First-principles data

Task: estimate the r²SCAN result for CaCuGe (P6̄m2) (in the unit cell of SrCuGe).
Answer: in-plane ρλ product 11.60 10⁻¹⁶ Ω m²

Task: estimate the r²SCAN result for HfMoGe₂ (R3̄m).
Answer: in-plane ρλ product 16.42 10⁻¹⁶ Ω m² and ρ_0λ along c 32.64 10⁻¹⁶ Ω m²

Q: What does PBEsol give for LaNiRuSi₂ (I4̄m2)?
A: The in-plane ρλ product is 19.15 10⁻¹⁶ Ω m², the ρ_0λ along c is 10.39 10⁻¹⁶ Ω m², the Poisson's ratio from the Hill-averaged bulk and shear moduli is 0.252, the polycrystalline P-wave velocity is 5.815 km s⁻¹, the shear sound speed (polycrystalline) is 3.349 km s⁻¹ and the Debye temperature from elastic wave velocities is 434.2 K.

Q: What does PBEsol give for rocksalt ZrN (uniaxially strained by +1.2% along [001])?
A: The in-plane ρλ product is 6.612 10⁻¹⁶ Ω m², the ρ_0λ along c is 6.712 10⁻¹⁶ Ω m², the E_strained − E_unstrained is 2.774 meV/atom and the tension-positive uniaxial stress is 6.104 GPa.

Q: What does PBEsol give for Y₃PdZn₂ (P3̄m1)?
A: The in-plane ρλ product is 16.62 10⁻¹⁶ Ω m², the ρ_0λ along c is 20.21 10⁻¹⁶ Ω m², the Poisson's ratio from the Hill-averaged bulk and shear moduli is 0.298, the polycrystalline P-wave velocity is 4.405 km s⁻¹, the shear sound speed (polycrystalline) is 2.364 km s⁻¹ and the Debye temperature from elastic wave velocities is 283.0 K.

Task: estimate the PBEsol result for YAu₃P (P4mm).
Answer: in-plane ρλ product 18.33 10⁻¹⁶ Ω m², ρ_0λ along c 17.63 10⁻¹⁶ Ω m², Poisson's ratio from the Hill-averaged bulk and shear moduli 0.409, polycrystalline P-wave velocity 3.608 km s⁻¹, shear sound speed (polycrystalline) 1.414 km s⁻¹ and Debye temperature from elastic wave velocities 179.0 K

Task: estimate the PBEsol result for ScZr2Zn (I-4m2).
Answer: in-plane ρλ product 12.33 10⁻¹⁶ Ω m² and ρ_0λ along c 14.09 10⁻¹⁶ Ω m²

Q: What does r²SCAN give for ZrAuAl (P6̄m2)?
A: The in-plane ρλ product is 17.07 10⁻¹⁶ Ω m² and the ρ_0λ along c is 10.88 10⁻¹⁶ Ω m².

Task: estimate the PBEsol result for NbAs (R3m).
Answer: in-plane ρλ product 12.57 10⁻¹⁶ Ω m² and ρ_0λ along c 40.16 10⁻¹⁶ Ω m²

Q: What does PBEsol give for MgSc₂Cd (P4/mmm) (in the unit cell of MgSc₂In)?
A: The in-plane ρλ product is 12.50 10⁻¹⁶ Ω m² and the ρ_0λ along c is 11.92 10⁻¹⁶ Ω m².

Task: estimate the r²SCAN result for MgHfGa₂ (P4/mmm).
Answer: in-plane ρλ product 13.95 10⁻¹⁶ Ω m² and ρ_0λ along c 13.09 10⁻¹⁶ Ω m²

Task: estimate the r²SCAN result for NaCl-type LaO ((001)-plane biaxial strain: +1.5%).
Answer: in-plane ρλ product 8.959 10⁻¹⁶ Ω m², ρ_0λ along c 8.666 10⁻¹⁶ Ω m², E_strained − E_unstrained 6.582 meV/atom and mean biaxial stress (tension positive) 3.949 GPa